Computed values

[rev-vdW-DF2] Ge2Ga2Te5 (space group P-3m1), +1.5% biaxial strain in the (0001) plane: mean in-plane stress σ∥ (positive = tensile) = 1.016 GPa
[DFT (r2SCAN)] Au2 In6 Sn1 (space group P-3m1, trigonal), +2.4% biaxial strain in the (0001) plane: mean in-plane stress σ∥ (positive = tensile) = 2.235 GPa
[DFT (PBEsol)] Hf1 O2 (space group P42/nmc, tetragonal), -1% biaxial strain in the (001) plane: mean in-plane stress σ∥ (positive = tensile) = -6.379 GPa
[DFT-LDA] Mg1 O3 Si1 (space group C2/m, monoclinic), -3% biaxial strain in the (100) plane: mean in-plane stress σ∥ (positive = tensile) = -12.08 GPa
[DFT (PBE)] Hf8O13 (space group R-3), -1.6% biaxial strain in the (10-10) plane: mean in-plane stress σ∥ (positive = tensile) = -3.594 GPa
[DFT-LDA] ScGa2AlO6 (space group Cm), +4.5% biaxial strain in the (001) plane, other dimensions held: mean in-plane stress σ∥ (positive = tensile) = 15.71 GPa
[DFT (PBEsol)] BaSrHf2O6 (space group P4/mmm), +1.5% biaxial strain in the (001) plane: mean in-plane stress σ∥ (positive = tensile) = 5.603 GPa
[DFT (PBE)] HfGeSiN4 (space group Cm), +2.4% biaxial strain in the (001) plane, other dimensions held: mean in-plane stress σ∥ (positive = tensile) = 9.757 GPa